According to DFT-LDA, Sc2W2C3 (C2/m) has a theoretical band gap of 0.00 eV. According to DFT (PBEsol), Rh3CuGa4(100) surface (I4/mmm) (8.0 Å slab) has an average nearest-neighbor distance of 2.546 Å, a film thickness measured between the outermost atomic centers of 6.272 Å and a separation of the closest pair of atoms of 2.474 Å.